Simulation summary

G0W0 with spin-orbit coupling run on Li2Te·2H2O (Cmmm, no. 65) finished: calculated band gap = 4.60 eV
PBE0 run on Ca24Mg7PtO32 (Fmmm, no. 69) finished: calculated band gap = 3.84 eV
HSE run on ZrF2 (P63/mmc, no. 194) finished: calculated band gap = 2.41 eV
HSE run on Al3RhO6 (R3, no. 146) finished: calculated band gap = 4.40 eV
GW (G₀W₀@r²SCAN) run on SrTaOF5 (Pmmn, no. 59), start: r²SCAN finished: calculated band gap = 7.45 eV
HSE run on Ag2In2TeSe3 (C2) finished: calculated band gap = 0.92 eV
r²SCANh run on Bi2Ti5Sn17O48 (C2, no. 5) finished: calculated band gap = 1.74 eV
r²SCANh run on Ti4Sn15IrO39F (P1, no. 1) finished: calculated band gap = 1.68 eV